First-principles data

Q: What does r2SCAN+SOC give for Ga4Al4Ti4Cd3Li (space group Fmm2) (remark: doubtful: it includes the strain energy of another functional's geometry)?
A: The mixing energy relative to CdTiAlGa and LiTiAlGa in the Pmm2 structure is 2.905 meV atom⁻¹.